| formula | symmetry | method | remark | result |
|---|---|---|---|---|
| YTbCs₂S₄ | P-3m1 | r²SCAN+rVV10 | 4f levels left out | hull distance 0.0 meV/atom; ρ 4.65 g/cc |
| Sr$_{2}$Pd$_{5}$Cu$_{2}$Bi | P4/mbm, No. 127 | r2SCAN | - | CIELAB lightness L* 79; colour parameter a* 0.00; yellowness (b*) 3; CIELAB chroma C* 3 |
| LaRhCuP2 | I-4m2 | r2SCAN | - | La 5d partial density of states at the Fermi level per eV per La atom 0.34; La 4f partial density of states at the Fermi level per eV per La atom 0.078; Rh 4d partial density of states at the Fermi level per eV per Rh atom 0.43; Cu 3d partial density of states at the Fermi level per eV per Cu atom 0.10; P 3p partial density of states at the Fermi level per eV per P atom 0.20 |
| PdTl₂I₂Br₄ | C2/m | HSE06 | - | calculated band gap E$_{g}$ 0.72 eV |